Relaxed structures from a DFT study of O on P's site next to O on P's site in InP (F-43m)

They can include metastable forms, forms that only their symmetry keeps from distorting, and reference structures, such as a clean host or a free molecule. Many lattices were held, and may come from another functional. Learned potentials proposed many of the starting structures, and made any amorphous part.

A supercell with the defect (32 In, 2 O and 30 P atoms), relaxed in r2SCAN:
64
Lattice="0 0 11.8134 0 11.8135 0 -11.8135 0 0" pbc="T T T"
In -0.018 0.019 0.016
In -8.858 2.954 0.04
In -5.899 5.899 0.001
In -11.765 5.961 0.034
In -8.862 8.862 0.018
In -2.953 8.858 0.041
In -5.961 11.764 0.035
P -10.34 1.453 1.526
P -4.449 1.454 1.461
P -1.455 4.449 1.46
P -7.372 4.451 1.52
P -4.451 7.372 1.519
P -1.453 10.341 1.526
P -10.268 7.439 1.613
P -7.439 10.268 1.614
In -5.938 2.896 2.954
In -11.782 3.012 2.955
In -2.898 5.937 2.954
In -3.012 11.781 2.956
In -8.67 6.024 3.091
In -6.025 8.67 3.091
In -11.689 9.041 3.091
In -9.041 11.688 3.091
O -7.047 7.046 4.207
O -10.643 10.642 4.235
P -1.487 1.487 4.385
P -4.401 4.399 4.387
P -7.444 1.4 4.451
P -10.272 4.503 4.45
P -1.401 7.444 4.451
P -4.504 10.272 4.451
In -8.865 8.868 5.409
In -5.938 5.937 5.73
In -11.778 11.776 5.747
In -2.945 2.945 5.917
In -8.864 2.95 5.913
In -2.953 8.861 5.915
In -11.771 5.951 5.957
In -5.95 11.771 5.958
P -10.339 1.419 7.335
P -7.384 4.489 7.32
P -4.491 7.381 7.323
P -10.267 7.476 7.317
P -7.474 10.266 7.318
P -1.422 10.338 7.335
P -4.438 1.468 7.379
P -1.466 4.438 7.378
In -11.802 2.945 8.842
In -5.922 2.976 8.831
In -2.974 5.921 8.831
In -8.878 5.957 8.826
In -11.773 8.855 8.842
In -5.956 8.878 8.829
In -8.852 11.774 8.843
In -2.945 11.802 8.842
P -7.396 1.475 10.335
P -1.477 1.478 10.329
P -10.317 4.435 10.344
P -4.432 4.432 10.324
P -1.474 7.397 10.334
P -4.434 10.318 10.345
P -7.384 7.383 10.35
P -10.342 10.344 10.364
In -2.958 2.958 11.807

A supercell with the defect (32 In, 2 O and 30 P atoms), relaxed in HSE06:
64
Lattice="0 0 11.8134 0 11.8135 0 -11.8135 0 0" pbc="T T T"
In -0.02 0.02 0.015
In -8.858 2.954 0.041
In -5.897 5.897 0.002
In -11.763 5.96 0.037
In -8.863 8.862 0.019
In -2.954 8.858 0.039
In -5.962 11.763 0.038
P -10.343 1.457 1.524
P -4.449 1.453 1.461
P -7.368 4.447 1.518
P -1.455 4.449 1.46
P -4.448 7.369 1.517
P -1.457 10.342 1.522
P -10.266 7.441 1.618
P -7.443 10.266 1.618
In -5.936 2.894 2.956
In -11.782 3.013 2.956
In -2.894 5.938 2.955
In -3.013 11.78 2.957
In -8.664 6.019 3.086
In -6.023 8.664 3.086
In -11.693 9.048 3.087
In -9.048 11.693 3.089
O -7.034 7.032 4.19
O -10.663 10.662 4.213
P -1.492 1.492 4.384
P -4.399 4.4 4.386
P -10.269 4.504 4.45
P -1.399 7.447 4.45
P -7.445 1.399 4.451
P -4.505 10.268 4.45
In -8.869 8.873 5.425
In -5.935 5.936 5.726
In -11.782 11.781 5.741
In -2.946 2.947 5.919
In -8.862 2.951 5.914
In -2.953 8.86 5.915
In -11.768 5.952 5.956
In -5.951 11.768 5.958
P -10.339 1.42 7.333
P -7.382 4.49 7.32
P -4.49 7.38 7.323
P -10.271 7.469 7.329
P -7.467 10.271 7.332
P -1.421 10.339 7.333
P -4.439 1.467 7.377
P -1.465 4.439 7.377
In -11.801 2.945 8.84
In -5.922 2.974 8.83
In -2.972 5.92 8.831
In -8.876 5.952 8.831
In -11.776 8.855 8.846
In -5.951 8.875 8.836
In -8.853 11.777 8.847
In -2.945 11.802 8.84
P -7.396 1.476 10.339
P -1.478 1.479 10.326
P -10.317 4.434 10.346
P -4.431 4.431 10.322
P -1.475 7.396 10.338
P -4.433 10.319 10.347
P -7.383 7.382 10.355
P -10.344 10.344 10.365
In -2.958 2.956 11.805

A supercell with the defect (32 In, 2 O and 30 P atoms), relaxed in PBEsol:
64
Lattice="0 0 11.8134 0 11.8135 0 -11.8135 0 0" pbc="T T T"
In -0.016 0.015 0.015
In -8.858 2.951 0.041
In -11.767 5.958 0.03
In -8.861 8.861 0.023
In -2.951 8.858 0.041
In -5.958 11.767 0.03
P -10.337 1.446 1.532
P -4.447 1.455 1.46
P -1.455 4.447 1.46
P -7.372 4.453 1.519
P -4.453 7.372 1.52
P -1.446 10.337 1.531
P -10.266 7.429 1.611
P -7.43 10.267 1.611
In -5.936 2.899 2.953
In -11.783 3.008 2.955
In -2.901 5.935 2.953
In -3.009 11.782 2.954
In -8.674 6.018 3.094
In -6.02 8.675 3.094
In -11.684 9.025 3.095
In -9.026 11.684 3.095
O -7.087 7.087 4.236
O -10.592 10.591 4.28
P -1.485 1.485 4.386
P -4.406 4.404 4.388
P -7.438 1.404 4.452
P -10.277 4.499 4.451
P -1.404 7.437 4.452
P -4.499 10.277 4.451
In -8.88 8.882 5.389
In -5.947 5.948 5.728
In -11.771 11.771 5.75
In -8.864 2.95 5.914
In -2.946 2.946 5.917
In -2.95 8.864 5.914
In -11.774 5.946 5.957
In -5.946 11.774 5.957
P -10.336 1.419 7.338
P -7.388 4.493 7.319
P -4.492 7.387 7.32
P -10.269 7.483 7.302
P -7.483 10.269 7.302
P -1.42 10.337 7.338
P -4.439 1.47 7.381
P -1.469 4.439 7.381
In -11.802 2.944 8.84
In -5.924 2.982 8.828
In -2.982 5.922 8.828
In -8.884 5.962 8.821
In -11.773 8.851 8.842
In -5.96 8.884 8.821
In -8.851 11.772 8.843
In -2.944 11.802 8.841
P -7.395 1.476 10.331
P -1.477 1.477 10.329
P -10.316 4.434 10.342
P -4.436 4.435 10.325
P -7.387 7.388 10.344
P -1.477 7.394 10.33
P -4.434 10.317 10.343
P -10.34 10.339 10.362
In -2.959 2.959 11.804
In -5.905 5.906 11.812

A supercell with the defect (32 In, 2 O and 30 P atoms), relaxed in RPBE:
64
Lattice="0 0 11.8134 0 11.8135 0 -11.8135 0 0" pbc="T T T"
In -0.018 0.018 0.02
In -8.857 2.952 0.036
In -5.906 5.906 0
In -11.767 5.959 0.029
In -8.862 8.861 0.021
In -2.95 8.856 0.033
In -5.96 11.767 0.029
P -10.333 1.45 1.531
P -4.449 1.455 1.46
P -1.456 4.448 1.46
P -7.375 4.453 1.52
P -4.451 7.376 1.519
P -1.45 10.333 1.529
P -10.272 7.427 1.608
P -7.428 10.271 1.608
In -5.937 2.9 2.956
In -11.782 3.01 2.956
In -2.901 5.936 2.955
In -3.009 11.782 2.956
In -8.688 6.013 3.092
In -6.012 8.688 3.091
In -11.691 9.017 3.091
In -9.017 11.69 3.091
O -7.086 7.087 4.249
O -10.597 10.596 4.283
P -1.485 1.486 4.386
P -4.405 4.404 4.39
P -7.436 1.406 4.454
P -10.283 4.499 4.454
P -1.407 7.435 4.453
P -4.498 10.283 4.454
In -8.865 8.865 5.334
In -5.939 5.94 5.75
In -11.779 11.778 5.766
In -2.946 2.945 5.918
In -8.866 2.951 5.915
In -2.951 8.865 5.915
In -11.773 5.951 5.966
In -5.952 11.771 5.966
P -10.336 1.42 7.344
P -7.388 4.49 7.327
P -4.489 7.387 7.328
P -10.247 7.498 7.282
P -7.498 10.246 7.284
P -1.421 10.336 7.344
P -4.439 1.468 7.384
P -1.468 4.438 7.384
In -11.798 2.944 8.846
In -5.925 2.979 8.832
In -2.979 5.924 8.832
In -8.887 5.969 8.816
In -11.76 8.849 8.836
In -5.968 8.888 8.817
In -8.848 11.76 8.836
In -2.945 11.799 8.846
P -7.397 1.471 10.328
P -1.478 1.478 10.332
P -10.315 4.439 10.341
P -4.436 4.436 10.327
P -7.387 7.388 10.345
P -1.47 7.396 10.326
P -4.439 10.316 10.341
P -10.342 10.342 10.366
In -2.96 2.96 11.807
